We ran HSE06 on the point defect P_O in β-Ga₂O₃ (4-fold Ga-coordinated O site, mean distance 2.01 Å, total magnetic moment 1 μB for q = +4 and 0 μB for q = +3) (remark: it has rearranged away from the named sites; one charge is never the lowest (negative U); the same atoms are lower as another defect; an unsure charge correction; one vibration describes it poorly; such barriers missed their lab check, and real ones can be far lower) and found that its classical barrier to electron trapping by the defect in charge state +4, from configuration-coordinate curves is 0.28 eV and its Eb (Marcus), electron capture, q = +4 is 0.17 eV.

When a single P adatom on Fe(100) is calculated with RPBE, the distance to the closest Fe atom at the energetically most favorable site is 2.32 angstrom, the Δz from the clean surface's topmost atom, at the most stable binding site is 1.04 angstrom, the Bader charge at the most stable site is -0.81 e and the abs(μ_spin) on the adatom (Hirshfeld, lowest site) is 0.03 μ_B.

When vacancy-mediated Cr diffusion in TiSi₂ (titanium silicide) in No. 63 (on the Ti site, paired with a V_Ti, axes a < c < b) is calculated with RPBE on r2SCAN geometries (remark: not checked against measurements), the vacancy–solute binding energy, positive for attraction is 0.09 eV.

We ran LAK on r2SCAN geometries on an O atom (neighbours Ga at 1.87 Å (which has 5 O), Ga at 2.10 Å (5 O), In at 2.14 Å (6 O), In at 2.26 Å (5 O); 2.49 Å from the defect) at an O vacancy with one H 2.3 Å away (charge -1; as H on metal; the missing O was bonded to 1 In and 3 Ga; the metals nearest to the vacant site are Ga at 1.6 Å, Ga at 1.7 Å, Ga at 2.3 Å, In at 2.7 Å and Ga at 3.3 Å) in amorphous In-Ga-O with In:Ga = 1:2 (remark: such values missed their lab check; a learned potential made the glass; metals trap two of the electrons, and in HSE06 such forms are almost never as stable as charge +1) and found that its ¹⁷O QCC (C_Q) is -2.46 MHz and its EFG asymmetry parameter η is 0.14.

We ran LAK on r2SCAN geometries on an In atom (bonded to 5 O and 1 H; to 6 O without the defect; 2.03 Å from the defect) at an O vacancy holding two H (charge +2; as one H on metal and a hydroxyl; the missing O was bonded to 3 In and 1 Zn; nearest metals In at 2.1 Å, In at 2.1 Å, Zn at 2.5 Å, In at 2.6 Å and Zn at 3.2 Å) in amorphous indium gallium zinc oxide with an atomic ratio of In:Ga:Zn = 2:1:3 (remark: such values missed their lab check, which had only other elements; a learned potential made the glass) and found that its QCC C_Q for In-115 is 74 MHz.

When Be on Ge's site in Ge4SeS3 in P-1 (an ordered alloy, on the 2i site with 3 S neighbours at a mean 2.44 Å, in the growth that favours it most, with chemical potentials relative to the elements of -1.87 eV for Be and 0 eV for Ge) is calculated with r2SCAN+rVV10 with HSE06 band edges (remark: a lower state may be missing; not checked against measurements), the formation energy in the 0 charge state with the Fermi level at the valence band maximum is 0.95 eV, the formation energy in the -2 charge state with the Fermi level at the valence band maximum is 3.95 eV and the formation energy (EF = Eg/2) is 0.95 eV.

We ran rev-vdW-DF2 on CH₂C(O)CHC(CH₂)O on Rh(100) and found that its minimum adsorbate–surface C–Rh distance is 2.12 angstrom, its minimum adsorbate–surface O–Rh distance is 2.15 angstrom, its longest C–C bond in the adsorbed species is 1.46 angstrom and its internal C-O bond length of the adsorbate is 1.34 angstrom.

We ran LAK on r2SCAN geometries on an In atom (bonded to 6 O at 2.12 to 2.26 Å) in amorphous In-Zn-O with In:Zn = 1:2 (defect-free quenched configuration #4) (remark: such values missed their lab check, which had only other elements; a learned potential made the glass) and found that its QCC C_Q for In-115 is -169 MHz.

We ran r2SCAN on HSE06 geometries on the F_O-Ga_Mg associate in MgO (magnesium oxide) (charge +1, spin 1/2, about C4v symmetry, nucleus: O with 6 Mg at 2.07 to 2.14 Å, 3.67 Å from the atom with the most spin, mean of 4 alike) (remark: this charge is never the stable one; in a test radical the isotropic part was over 25% off the all-electron value) and found that its isotropic ¹⁷O hyperfine constant A_iso is -4.31 MHz and its anisotropic ¹⁷O hyperfine coupling constant b (A∥ = a + 2b) is -0.52 MHz.

We ran r2SCAN on the Al_Ga-Li_Ga associate in GaN (gallium nitride) (total spin moment of 1 μB in the -1 charge state and 0 μB in the -2 charge state) and found that its mass-weighted displacement ΔQ between charge states -1 and -2 is 1.43 amu^½ Å and its peak atomic displacement for the -1/-2 charge-state pair is 0.19 angstrom.

When W on Al's site in alpha-Al2O3 in R-3c (net spin 2 μB at charge -1 and 1 μB at charge -2) is calculated with r2SCAN (remark: one charge is never the lowest (negative U); one charge would lose its carrier to a band; a lower state was found; from an extrapolated curve; such values missed their lab check), the E_rel (q = -2, from the q = -1 geometry) is 1.51 eV and the mean number of phonons emitted (Huang–Rhys factor) on relaxing in charge state -2 from the charge -1 geometry is 40.

We ran PBEsol ΔSCF on r2SCAN+rVV10 geometries on a Hf atom (in a molecule with no bond to the surface; bonded to 4 N) of intact adsorbed Hf(NEt2)4 on α-cristobalite SiO2(101) with 2.4 OSiMe3 and 2.4 OH per nm² (coverage 0.61 per nm²) (remark: its lab check passed, but had no case like this; one of several forms of this termination; its calibration, in a metal, may not carry over; less sure for a transition metal in a compound) and found that its Hf 4f7/2 binding energy (referenced to the vacuum level of the adsorbate-free surface, calibrated to one measured line) is 19.15 eV.

We ran ωB97M-V/SMD//B3LYP-D4 on transition state 2 of the aqueous-phase AlCl₂(H₂O)-PH₂ + HF reaction (Al–P scission, cluster model of AlP) (3 further explicit waters, etchant at 1 mol/L, a path on which the metal first binds the new group; at this point: Al-F forms and H transfer) and found that its Wiberg bond index (WBI) for the Al-P bond to the departing group is 0.51, its net atomic charge of the aluminum centre from intrinsic atomic orbitals is 1.08 e, its IAO atomic charge on the departing P atom is 0.24 e and its Wiberg bond order (WBO) of the forming aluminum–fluorine bond is 0.12.

When the reaction cod* → cyclo[CCH2CH2CHCHCH2CH2CH]* + H* on Ir(100) (cod: 1,5-cyclooctadiene) is calculated with rev-vdW-DF2, the length of the breaking C-H bond in the transition state is 1.51 angstrom, the absolute value of the transition-state imaginary frequency, frozen slab is 974 cm-1, the q_Bader(ads) at the TS is -0.11 e and the zero-point energy correction to the forward activation energy is -0.19 eV.

When the point defect Al_Zr in HfZrO₄ (hafnium zirconium oxide) in No. 7 (total spin moment of 1 μB in the 0 charge state and 0 μB in the -1 charge state) is calculated with HISS (remark: the same atoms are lower as another defect; such values missed their lab check), the spectral width of the emission at T = 0 K (e⁻ capture, initial q = 0) is 0.59 eV.

We ran HSE06 on O vacancy in the vicinity of the a-In₂O₃/a-HfO₂ interface (5.4 Å deep in the a-HfO₂ layer measured from interface 1, bonded to 2 Hf) (remark: one site in one model; one charge is only metastable; this method missed its lab check; includes rebonding) and found that its charge transition level above the a-In₂O₃ VBM for 0 → +1, at the fixed geometry of the initial charge state is 2.09 eV, its ionic relaxation energy in charge state +1 after a vertical transition from charge state 0 is 0.88 eV and its mass-weighted displacement ΔQ between charge states +1 and 0 is 9.0 amu^½ Å.

We ran rev-vdW-DF2 on SiH₃ adsorbed on Mo(110) with an I precoverage of 6.2 nm⁻² (1.12 nm² surface supercell) (remark: an adsorbed state may be short-lived) and found that its net QTAIM charge on the adsorbate is -0.34 e, its work function shift upon adsorption is 0.05 eV and its highest harmonic wavenumber of the adsorbate is 2103 cm-1.

We ran LDA on rescaled PBEsol geometries on the (301) surface of W in Im-3m (unreconstructed, vicinal to (100)) (remark: not checked against measurements) and found that its surface energy σ is 4.19 J/m^2. Experiment gives W (Im-3m) a mean surface energy of 3 J/m².

We ran RPBE//rev-vdW-DF2 on cyclopentadiene dehydrogenation (C5H6* → C5H5* + H*) on Si/Ti-terminated Ti₅Si₃(0001) (remark: the program warned about an electronic state) and found that its ETS − EIS, with the adsorbed reactant as initial state is 0.50 eV and its transition-state energy referenced to the vapor-phase reactant is -0.27 eV.

When the Ge_Zr-Y_Zr associate in monoclinic ZrO₂ in No. 14 (most stable geometry for each charge state) is calculated with HSE06 (remark: not checked against measurements), the lowest diagonal component of the elastic dipole tensor in its principal axes, for charge state -1 and a Fermi level at the valence band edge (positive if it swells the crystal) is -7.4 eV, the elastic dipole P_mid (intermediate eigenvalue, positive for outward expansion of the crystal), charge -1, EF = VBM is 2.2 eV and the highest principal component of the elastic dipole tensor, P_max (charge state -1, Fermi level at the valence band maximum, positive for expansion of the host) is 10.4 eV.

We ran HSE06 on r2SCAN geometries on the C PKA in SiC in No. 186 (4H polytype, single trajectory of a 32.6 eV PKA on one of the inequivalent sites, coordinated by 4 Si, 192-atom supercell at 0 K, recoil direction about 3° from [10-10] and 59° from the direction to a bonded neighbor, impact parameter 0.7 Å with the Si atom 3.5 Å ahead) (remark: not checked against measurements; run without spin, though a magnetic state lies lower) and found that its stored energy E_stored of the displacement damage after structural relaxation is 11.72 eV.

When a C atom (in CH3O; bonded to 3 H and O) of reacted MeOH (split into CH3O (on C) and H (on C)) on symmetrically dimerized bare diamond(100)(2×1) surface (surface concentration Γ = 0.99 nm⁻²) is calculated with PBEsol ΔSCF on r2SCAN+rVV10 geometries (remark: not checked against measurements; other products may be lower), the C 1s XPS chemical shift from C bound to 3 H and one O in gaseous methanol is -0.85 eV.

When thermal ALD of CoSi₂ on Co/Si-terminated CoSi₂(110) using CoH(PF₃)₄, SiCl₄ and H₂ in sequence (doses: 10 Pa for 2 s then 100 Pa for 10 s then 100 Pa for 10 s, with 5 s purges) is calculated with a mean-field microkinetic model on optB88-vdW//rev-vdW-DF2 (worse than guessing on published processes) (remark: this model missed its lab check; growth from the precursor alone may be false; some by-products' volatility is assumed; no growth of CoSi2; that may be false, as this functional puts deposition too far uphill; the amount may depend on the film's assumed reach; not yet steady), the net number of Co atoms deposited per unit area per cycle at 400 °C is 0.082 atoms/nm² and the net number of Si atoms deposited per unit area per cycle at 400 °C is 0.049 atoms/nm².

We ran r2SCAN+rVV10 on a bilayer of H-WSTe (Te-W-S from the bottom) on H-WSTe (S-W-Te from the bottom) in AbA BcB stacking (sites lettered from the bottom, anions in capitals) (remark: not checked against measurements) and found that its interlayer electron transfer (bottom to top) is 0.36 ×10¹² cm⁻².

We ran r2SCAN on an O vacancy holding one H (charge 0; as H on metal; the missing O was bonded to 1 Ga and 3 Zn; nearest metals Zn at 1.8 Å, Zn at 2.0 Å, Ga at 2.2 Å, Zn at 2.5 Å and Zn at 3.2 Å) in amorphous indium gallium zinc oxide with an atomic ratio of In:Ga:Zn = 1:3:6 (remark: not checked against measurements; a learned potential made the glass; this form is never the stable one in HSE06) and found that its second-moment width √M2 of the full In, Ga and H ESR hyperfine envelope is 89.9 mT, its standard deviation of the complete electron paramagnetic resonance line shape from hyperfine coupling to all indium, gallium and hydrogen nuclei but the single largest contributor is 10.0 mT and its spin delocalization (participation ratio, fraction of the ~150-atom cell) is 0.043.

When the band of the N-H stretch of weakly hydrogen-bonded NH bonded to two Si (one mode per cell) at the reacting site after the step N-H* + Hf(OMe)4 → N-Hf(OMe)3* + MeOH on β-Si3N4(0001) with 6.0 NH2 and 6.0 NH per nm² (1.5 nm² cell) is calculated with r2SCAN+rVV10 (remark: not checked against measurements; the product may have lower forms), the IR intensity per cell with the field normal to the surface is 12 km/mol.

When a Ga atom (bonded to 4 O; to 5 O without the defect; 3.49 Å from the defect) at interstitial H (charge -1; as H on metal; nearest metals Zn at 1.6 Å, Zn at 1.7 Å, Ga at 3.2 Å, Ga at 3.2 Å and Ga at 3.5 Å) in amorphous Ga-Zn-O with Ga:Zn = 1:1 is calculated with HSE06 on r2SCAN geometries (remark: such values missed their lab check; a learned potential made the glass; usually not the lowest form at this charge; includes a lasting rearrangement of the glass), the ⁷¹Ga quadrupolar coupling constant C_Q is 12.3 MHz.

When the point defect Co_B in BN in No. 216 (neutral defect with 2 unpaired electrons, concentration 1 × 10²⁰ cm⁻³) is calculated with r2SCAN + T-matrix and Boltzmann transport (remark: this method missed its lab check; leaves out scattering by the defect's spin or reorientation; rough, as its electronic state depends on the k-points; the force constants are rough), the lattice thermal conductivity κL at 200 K is 433 W/(m K), the lattice thermal conductivity κL at 400 K is 257 W/(m K) and the lattice thermal conductivity κL at 600 K is 225 W/(m K).

We ran r2SCAN on the N_O-W_In associate in bixbyite In₂O₃ in No. 206 (charge +2, C1 symmetry, atom: the defect's N, with 1 W, 3 In and 4 O as neighbours) and found that its largest eigenvalue of the on-site force-constant matrix (all other atoms held fixed) is 38.9 eV/Å², its self-force constant along the middle principal axis with the rest of the lattice frozen is 8.70 eV/Å² and its self-force constant along the softest principal axis with the rest of the lattice frozen is 6.74 eV/Å².

We ran RPBE//r2SCAN+rVV10 on the reaction Ba* + 2 F* + NH3(g) → Ba vacancy + BaF2(NH3)(g) at a top Ba atom (originally bonded to 7 F) on BaF₂(111) facet (surface unit cell of 1.48 nm²) (remark: not checked against measurements) and found that its overall reaction energy per atom removed is 3.80 eV.

We ran r2SCAN on AlN with dual cation substitution by Ca (16.7%) and Zr (16.7%) in the layered-hexagonal (h-BN-type) phase, layers held planar (epitaxial constraint: wurtzite-phase (0001), biaxial strain -1%, single quasirandom configuration, Al₃₂Ca₈Zr₈N₄₈) (remark: not checked against measurements) and found that its a-axis length is 3.277 angstrom and its lattice constant c is 4.799 angstrom.

When gaseous Nb(tBu)F4 (name: (tert-butyl)tetrafluoroniobium) is calculated with r2SCAN-D4//ωB97X-D3(BJ) (remark: not checked against measurements; the ion is at best metastable), the IE_ad is 8.40 eV.